First-principles data

BaHTe [R3m] by r2SCAN+rVV10 => electrons per atom (filled shells, Te 5p) 5.4, band centre from the valence band top (filled shells, Te 5p) -0.96 eV
C17H17NO [P21] by r2SCAN+rVV10 => quadrupole coupling size (N) 3.52 MHz, highest NQR line (N) 3.01 MHz
tetragonal NbSb2 [No. 140] by r2SCAN => reflectance (450 nm) 49 %, reflectance (550 nm) 52 %, reflectance (633 nm) 50 %, reflectance (650 nm) 50 %
tetragonal MgMoN4Zn2 [No. 121] by r2SCAN => electron mass (in the ab plane) 0.95 m_e, electron mass (along c) 0.45 m_e